Computed values

a-InGaZnO4 (low density, 4.75 g/cc), O atom (bonded to 2 Ga and 1 Zn; 3.68 Å from the defect) at an O vacancy holding two H (charge +2; as one H on metal and a hydroxyl; the missing O was bonded to 2 In and 1 Ga; nearest metals Ga at 1.7 Å, In at 2.0 Å, In at 2.4 Å, Ga at 3.3 Å and Zn at 3.8 Å) / HSE06 on r2SCAN geometries (remark: such values missed their lab check; a learned potential made the glass) / C_Q (e²qQ/h) of ¹⁷O: 5.40 MHz